{"formula": "MnFeAl", "sg": "Pnma", "xc": "DFT-r2SCAN", "Fermi-level density of states [per eV per atom]": 0.37}
{"formula": "Fe2NiGaN", "sg": "P4/mmm", "xc": "DFT-r2SCAN", "NN Ni–N separation [Å]": 1.88, "NN Fe–N separation [Å]": 1.90, "NN Fe–Ga separation [Å]": 2.67}
{"formula": "PtBi2S", "sg": "R-3m", "xc": "DFT-r2SCAN", "interband part of Im ε(ω) at a photon energy of 0.5 eV": 86, "interband part of Im ε(ω) at a photon energy of 0.75 eV": 60, "interband part of Im ε(ω) at a photon energy of 1 eV": 31, "interband part of Im ε(ω) at a photon energy of 1.25 eV": 20, "interband part of Im ε(ω) at a photon energy of 1.5 eV": 16, "interband part of Im ε(ω) at a photon energy of 2 eV": 26}
{"formula": "AgTe2Se4", "sg": "P-1", "xc": "r2SCAN+rVV10", "real permittivity ε′ at 633 nm": 14, "ε″(633 nm)": 29}
{"formula": "CaCuP2O7", "sg": "P-1", "xc": "DFT-r2SCAN", "electron effective mass for density of states calculations [m₀]": 19, "conduction-band effective DOS at room temperature [cm⁻³]": 2.1e+21, "energy of the next same-spin conduction band above the lowest conduction band [eV]": 0.00, "hole eff. mass [m₀]": 36, "m*_DOS,h [m₀]": 13, "effective density of states in the valence band at room temperature [cm⁻³]": 1.2e+21}
{"formula": "Rb2InSbI6", "sg": "R3", "xc": "r2SCAN+rVV10", "average atomic basin volume of rubidium from Bader analysis [Å3]": 33.5, "average atomic basin volume of indium from Bader analysis [Å3]": 26.7, "average atomic basin volume of antimony from Bader analysis [Å3]": 23.5, "average atomic basin volume of iodine from Bader analysis [Å3]": 54.9}
{"formula": "SrZnOSe", "sg": "Pnma", "xc": "DFT-r2SCAN", "EFG tensor eigenvalue V_zz for Se [×10²¹ V/m²]": -11.6, "electric field gradient asymmetry η at the selenium nucleus": 0.69}
{"formula": "AgSnTeS4", "sg": "Imma", "xc": "DFT-r2SCAN", "real permittivity ε′ at 633 nm": 13, "ε″(633 nm)": 3.6}
{"formula": "ScRu4Ga3", "sg": "Pmmm", "xc": "DFT-r2SCAN", "real permittivity ε′ at 633 nm": 1.3, "ε″(633 nm)": 8.7}
{"formula": "Sr3La3ScSe8", "sg": "R-3m", "xc": "r2SCAN+rVV10", "Fermi-level density of states [per eV per atom]": 0.33}
{"formula": "Sr4Pt2Ag", "sg": "R-3m", "xc": "DFT-r2SCAN", "enthalpy of formation [eV/atom]": -0.6}
{"formula": "CaNi2As2", "sg": "P4/nmm", "xc": "DFT-r2SCAN", "interband part of Im ε(ω) at a photon energy of 3 eV": 7.5, "interband part of Im ε(ω) at a photon energy of 5 eV": 8.1}